Computed values

Calculations on cyclo[CH(CH3)CH2CH2CH2CH2]* → cyclo[C(CH3)CH2CH2CH2CH2]* + H* on Rh(211) with rev-vdW-DF2 (remark: this method missed its lab check) yield an Ea from the adsorbed reactant of 0.36 eV and a transition-state energy relative to the gas-phase reactant of -0.48 eV. Calculations on the reaction Mo(acac)* → Mo* + acac* on Mo(110) (acac: acetylacetonate) with r2SCAN+rVV10//rev-vdW-DF2 (remark: the same calculation in rev-vdW-DF2 missed its lab check; the barrier may be far too high, as the path may not begin at the reactant's lowest pose) yield an Ea from the adsorbed reactant of 0.56 eV. With rev-vdW-DF2, we obtain for CH3NHCH(a) → CH3NHC(a) + H(a) on the Si-terminated (111) face of CoSi2 (remark: this method missed its lab check) an Ea from the adsorbed reactant of 0.91 eV. Calculations on the loss of one H atom from adsorbed CCCCHO to the Ru(10-11) surface, leaving CCCCO* and H* with r2SCAN+rVV10//rev-vdW-DF2 (remark: the same calculation in rev-vdW-DF2 missed its lab check) yield an Ea from the adsorbed reactant of 0.83 eV. Calculations on the reaction CH3C(C)NCCHN* → CH3C(C)NC* + HCN* on Al/Co-terminated CoAl(110) with optB88-vdW//rev-vdW-DF2 (remark: the same calculation in rev-vdW-DF2 missed its lab check) yield an Ea from the adsorbed reactant of 1.38 eV. Calculations on the IrCl(a) → Ir(a) + Cl(a) dissociation step on the Ir(111) facet with optB88-vdW//rev-vdW-DF2 (remark: the same calculation in rev-vdW-DF2 missed its lab check) yield an Ea from the adsorbed reactant of 1.09 eV. Calculations on the decomposition AlH(CH3)2* → Al(CH3)2* + H* over Al-terminated γ-TiAl(110) with r2SCAN+rVV10//rev-vdW-DF2 (remark: the same calculation in rev-vdW-DF2 missed its lab check; the slab's lower magnetic state isn't used; further bonds break past the saddle) yield an Ea from the adsorbed reactant of 0.02 eV and a transition-state energy relative to the gas-phase reactant of -1.79 eV. Calculations on the reaction SiCl2N(CH3)2* → N(CH3)2* + SiCl2* on Si/Ti-terminated C54-TiSi2(131) (axes a < b < c) with r2SCAN+rVV10//rev-vdW-DF2 (remark: the same calculation in rev-vdW-DF2 missed its lab check) yield an Ea from the adsorbed reactant of 1.06 eV. With r2SCAN+rVV10//rev-vdW-DF2, we obtain for hydrogen loss from adsorbed NH2 (NH2* → NH* + H*) on the Mo/Si-terminated (110) slab of tetragonal MoSi2 (remark: the same calculation in rev-vdW-DF2 missed its lab check; a much lower path may exist) an Ea from the adsorbed reactant of 1.20 eV. With rev-vdW-DF2, we obtain for the splitting of surface-bound SiIN(C(CH3)(NCH3))(CH3) into surface-bound SiN(C(CH3)(NCH3))(CH3) and one iodine adatom on the CsCl-type RuSi(110) face terminated by both ruthenium and silicon (remark: this method missed its lab check; the surface itself rearranges) an Ea from the adsorbed reactant of 0.39 eV. With RPBE//rev-vdW-DF2, we obtain for *CH3NCH2 → *CH3NCH + *H on theta-CuAl2(001) (Al-terminated) an Ea from the adsorbed reactant of 1.17 eV and a transition-state energy relative to the gas-phase reactant of -0.39 eV. Calculations on cleavage of chlorine from surface-bound WCl2, with WCl and Cl both staying adsorbed, on tetragonal WSi2(112) terminated by silicon with RPBE//rev-vdW-DF2 (remark: the top lies below the separated reactants or products) yield an Ea from the adsorbed reactant of -0.03 eV.